Computed values

With DFT-r2SCAN, we obtain for a free-standing 4.04 nm thick (100) film of iridium (Ir) (Fm-3m) (21 ML, T = 300 K, I ∥ [011], atomic-sphere projection) (remark: a lower magnetic state may have been missed) a percentage of ballistic conductance due to states more than 75% localized within 5 Å of the surface of 1 %.
Calculations on a free-standing 4 nm thick (110) film of rhodium aluminide (RhAl) (Pm-3m) (19 ML, T = 300 K, I ∥ [001], atomic-sphere projection) with DFT-r2SCAN yield a percentage of ballistic conductance due to states more than 75% localized within 5 Å of the surface of 15 %.
With DFT-r2SCAN, we obtain for a free-standing 3.06 nm thick (001) film of nickel monosilicide (NiSi) (Pnma) (44 atomic layers, Si termination top and bottom, bulk-truncated d_12(Si–Ni) = 0.59 Å, 300 K, I ∥ [010], site-projected within atomic spheres) (remark: a slightly lower magnetic state may exist) a percentage of ballistic conductance due to states more than 75% localized within 5 Å of the surface of 7 %.
Calculations on a free-standing 3.94 nm thick (100) film of molybdenum (Mo) (Im-3m) (25 ML, T = 300 K, I ∥ [001], atomic-sphere projection) with DFT-r2SCAN yield a percentage of ballistic conductance due to states more than 75% localized within 5 Å of the surface of 18 %.